Simulation summary

CHCHC/Ru(0001) adsorption system by rev-vdW-DF2 => shortest C-Ru distance (adsorbate C, surface Ru) 1.99 Å, d_C–C of the adsorbed species 1.44 Å, max. C-H bond length (adsorbate) 1.11 Å